Calculated properties

compound & system & functional & remark & result \\
\hline
amorphous indium gallium zinc oxide with an atomic ratio of In:Ga:Zn = 2:3:1 & In atom (bonded to 6 O; 3.65 Å from the defect) at interstitial H (charge -1; as a hydroxyl; nearest metals Ga at 2.3 Å, Ga at 2.3 Å, Ga at 2.7 Å, In at 2.8 Å and In at 2.9 Å) & HSE06 on r²SCAN geometries & such values missed their lab check, which had only other elements; a learned potential made the glass; metals trap two of the electrons, and in HSE06 such forms are almost never as stable as charge +1 & QCC C_Q for In-115 200 MHz \\
amorphous In-Zn oxide (In:Zn = 1:5) & In atom (bonded to 5 O; 3.95 Å from the defect) at an O vacancy (charge 0; the missing O was bonded to 1 In and 3 Zn; nearest metals Zn at 1.5 Å, Zn at 2.0 Å, Zn at 2.4 Å, In at 2.5 Å and Zn at 3.1 Å) & LAK on r²SCAN geometries & such values missed their lab check, which had only other elements; a learned potential made the glass & QCC C_Q for In-115 -142 MHz \\
amorphous In-Ga-Zn oxide (In:Ga:Zn = 1:1:2) & In atom (bonded to 6 O; 3.82 Å from the defect) at an O vacancy (charge +2; the missing O was bonded to 1 In and 2 Ga; nearest metals Ga at 1.8 Å, In at 2.4 Å, Ga at 2.7 Å, Ga at 3.2 Å and In at 3.6 Å) & LAK on r²SCAN geometries & such values missed their lab check, which had only other elements; a learned potential made the glass & QCC C_Q for In-115 113 MHz \\
amorphous In-Ga oxide (In:Ga = 1:1) & In atom (bonded to 5 O and 1 H; to 6 O without the defect; 2.26 Å from the defect) at an O vacancy holding one H (charge +1; as H on metal; the missing O was bonded to 3 In and 1 Ga; nearest metals Ga at 1.9 Å, In at 2.3 Å, In at 2.6 Å, In at 2.7 Å and Ga at 3.6 Å) & HSE06 on r²SCAN geometries & such values missed their lab check, which had only other elements; a learned potential made the glass & QCC C_Q for In-115 201 MHz \\
indium gallium oxide (amorphous, 3 In per 1 Ga) & In atom (bonded to 5 O at 2.07 to 2.28 Å), defect-free, quenched sample 6 & r²SCAN with semicore states & such values missed their lab check, which had only other elements; a learned potential made the glass & QCC C_Q for In-115 -284 MHz \\
amorphous In-Ga-Zn oxide (In:Ga:Zn = 10:1:1) & In atom (bonded to 6 O; to 5 O without the defect; 3.76 Å from the defect) at interstitial H (charge -1; as H on metal; nearest metals Zn at 1.8 Å, In at 1.9 Å, In at 2.9 Å, In at 3.3 Å and In at 3.4 Å) & LAK on r²SCAN geometries & such values missed their lab check, which had only other elements; a learned potential made the glass; the structure isn't a minimum in HSE06; usually not the lowest form at this charge & QCC C_Q for In-115 168 MHz \\
non-crystalline In$_2$O$_3$ & In atom (bonded to 7 O; 2.40 Å from the defect) at interstitial H (charge +1; as a hydroxyl; nearest metals In at 2.4 Å, In at 2.4 Å, In at 2.5 Å, In at 2.7 Å and In at 3.5 Å) & LAK on r²SCAN geometries & such values missed their lab check, which had only other elements; a learned potential made the glass; the structure isn't a minimum in HSE06 & QCC C_Q for In-115 -129 MHz \\
amorphous In-Ga-Zn oxide (In:Ga:Zn = 1:4:1) & In atom (bonded to 6 O; to 5 O without the defect; 3.54 Å from the defect) at interstitial H (charge -1; as H on metal; nearest metals In at 1.8 Å, In at 3.0 Å, Ga at 3.1 Å, Ga at 3.2 Å and Ga at 3.2 Å) & HSE06 on r²SCAN geometries & such values missed their lab check, which had only other elements; a learned potential made the glass; usually not the lowest form at this charge; includes a lasting rearrangement of the glass & QCC C_Q for In-115 -219 MHz \\
indium gallium oxide (amorphous, 2 In per 1 Ga) & In atom (bonded to 6 O; 2.73 Å from the defect) at interstitial H (charge -1; as a hydroxyl; nearest metals In at 2.5 Å, Ga at 2.6 Å, In at 2.6 Å, In at 2.7 Å and In at 3.3 Å) & LAK on r²SCAN geometries & such values missed their lab check, which had only other elements; a learned potential made the glass; metals trap two of the electrons, and in HSE06 such forms are almost never as stable as charge +1 & QCC C_Q for In-115 -280 MHz \\
amorphous In-Zn oxide (In:Zn = 5:1) & In atom (bonded to 4 O at 2.03 to 2.15 Å), defect-free, quenched sample 7 & LAK on r²SCAN geometries & such values missed their lab check, which had only other elements; a learned potential made the glass & QCC C_Q for In-115 -241 MHz \\
amorphous In-Zn oxide (In:Zn = 2:1) & In atom (bonded to 6 O; 2.48 Å from the defect) at interstitial H (charge -1; as a hydroxyl; nearest metals In at 2.5 Å, Zn at 2.5 Å, In at 2.6 Å, In at 2.7 Å and In at 3.0 Å) & r2SCAN & such values missed their lab check, which had only other elements; a learned potential made the glass; it may ionize in a larger cell; metals trap two of the electrons, and in HSE06 such forms are almost never as stable as charge +1 & QCC C_Q for In-115 225 MHz; electric field gradient asymmetry parameter 0.85 \\
amorphous indium gallium zinc oxide with an atomic ratio of In:Ga:Zn = 3:1:1 & In atom (bonded to 6 O at 2.06 to 2.31 Å), defect-free, quenched sample 7 & r²SCAN with semicore states & such values missed their lab check, which had only other elements; a learned potential made the glass & QCC C_Q for In-115 -151 MHz \\
amorphous In-Zn oxide (In:Zn = 1:3) & In atom (bonded to 6 O at 2.12 to 2.43 Å), defect-free, quenched sample 5 & r²SCAN with semicore states & such values missed their lab check, which had only other elements; a learned potential made the glass & QCC C_Q for In-115 265 MHz \\
indium zinc oxide (amorphous, 1 In per 1 Zn) & In atom (bonded to 5 O; to 6 O without the defect; 2.03 Å from the defect) at an O vacancy (charge 0; the missing O was bonded to 3 In and 1 Zn; nearest metals Zn at 1.6 Å, In at 2.0 Å, In at 2.0 Å, In at 2.9 Å and In at 3.1 Å) & HSE06 on r²SCAN geometries & such values missed their lab check, which had only other elements; a learned potential made the glass; the sign means little, as η is near 1 & QCC C_Q for In-115 123 MHz \\
non-crystalline InGaZnO$_4$ & In atom (bonded to 6 O; 3.53 Å from the defect) at an O vacancy with one H 3.5 Å away (charge -1; as H on metal; the missing O was bonded to 3 In and 1 Ga; the metals nearest to the vacant site are In at 1.6 Å, In at 1.8 Å, In at 2.2 Å, Zn at 3.5 Å and Ga at 3.6 Å) & LAK on r²SCAN geometries & such values missed their lab check, which had only other elements; a learned potential made the glass; metals trap two of the electrons, and in HSE06 such forms are almost never as stable as charge +1 & QCC C_Q for In-115 266 MHz \\
amorphous indium gallium zinc oxide with an atomic ratio of In:Ga:Zn = 2:1:3 & In atom (bonded to 6 O; 2.76 Å from the defect) at an O vacancy (charge +2; the missing O was bonded to 2 In and 1 Zn; nearest metals Zn at 2.1 Å, In at 2.4 Å, In at 2.8 Å, Zn at 3.1 Å and Zn at 3.1 Å) & r2SCAN & such values missed their lab check, which had only other elements; a learned potential made the glass; includes a lasting rearrangement of the glass & QCC C_Q for In-115 332 MHz; electric field gradient asymmetry parameter 0.30 \\
amorphous In-Ga-Zn oxide (In:Ga:Zn = 4:1:1) & In atom (bonded to 5 O; to 6 O without the defect; 2.56 Å from the defect) at an O vacancy (charge +2; the missing O was bonded to 4 In; nearest metals In at 2.0 Å, In at 2.3 Å, In at 2.5 Å, In at 2.6 Å and In at 3.1 Å) & HSE06 on r²SCAN geometries & such values missed their lab check, which had only other elements; a learned potential made the glass; includes a lasting rearrangement of the glass & QCC C_Q for In-115 289 MHz \\
indium zinc oxide (amorphous, 1 In per 2 Zn) & In atom (bonded to 6 O; 3.95 Å from the defect) at an O vacancy (charge +2; the missing O was bonded to 2 In and 2 Zn; nearest metals In at 2.2 Å, Zn at 2.2 Å, In at 2.3 Å, Zn at 2.8 Å and Zn at 3.4 Å) & r2SCAN & such values missed their lab check, which had only other elements; a learned potential made the glass & QCC C_Q for In-115 339 MHz; electric field gradient asymmetry parameter 0.22 \\
amorphous indium gallium zinc oxide with an atomic ratio of In:Ga:Zn = 3:2:1 & In atom (bonded to 5 O; to 6 O without the defect; 3.60 Å from the defect) at interstitial H (charge -1; as a hydroxyl; nearest metals Ga at 2.4 Å, Ga at 2.5 Å, In at 2.6 Å, In at 2.9 Å and Ga at 3.3 Å) & r2SCAN & such values missed their lab check, which had only other elements; a learned potential made the glass; metals trap two of the electrons, and in HSE06 such forms are almost never as stable as charge +1 & QCC C_Q for In-115 -164 MHz; electric field gradient asymmetry parameter 0.83 \\
amorphous In-Ga oxide (In:Ga = 1:2) & In atom (bonded to 6 O at 2.09 to 2.26 Å), defect-free, quenched sample 6 & LAK on r²SCAN geometries & such values missed their lab check, which had only other elements; a learned potential made the glass & QCC C_Q for In-115 153 MHz \\
indium gallium oxide (amorphous, 1 In per 5 Ga) & In atom (bonded to 5 O at 2.08 to 2.26 Å), defect-free, quenched sample 3 & LAK on r²SCAN geometries & such values missed their lab check, which had only other elements; a learned potential made the glass & QCC C_Q for In-115 -236 MHz \\
amorphous indium gallium zinc oxide with an atomic ratio of In:Ga:Zn = 5:1:6 & In atom (bonded to 6 O; 3.49 Å from the defect) at an O vacancy with one H 2.0 Å away (charge -1; as H on metal; the missing O was bonded to 1 In, 1 Ga and 1 Zn; the metals nearest to the vacant site are Zn at 1.6 Å, Ga at 1.7 Å, In at 2.3 Å, Zn at 3.4 Å and In at 3.4 Å) & r2SCAN & such values missed their lab check, which had only other elements; a learned potential made the glass; it may ionize in a larger cell; metals trap two of the electrons, and in HSE06 such forms are almost never as stable as charge +1 & QCC C_Q for In-115 236 MHz; electric field gradient asymmetry parameter 0.47 \\
amorphous indium gallium zinc oxide with an atomic ratio of In:Ga:Zn = 1:2:1 & In atom (bonded to 5 O; 3.64 Å from the defect) at an O vacancy holding two H (charge +2; as one H on metal and a hydroxyl; the missing O was bonded to 2 Ga and 1 Zn; nearest metals Ga at 1.6 Å, Zn at 2.7 Å, Ga at 2.8 Å, Ga at 2.8 Å and Ga at 3.1 Å) & HSE06 on r²SCAN geometries & such values missed their lab check, which had only other elements; a learned potential made the glass & QCC C_Q for In-115 144 MHz \\
amorphous indium gallium zinc oxide with an atomic ratio of In:Ga:Zn = 2:1:1 & In atom (bonded to 6 O at 2.12 to 2.30 Å), defect-free, quenched sample 8 & r²SCAN with semicore states & such values missed their lab check, which had only other elements; a learned potential made the glass & QCC C_Q for In-115 -119 MHz \\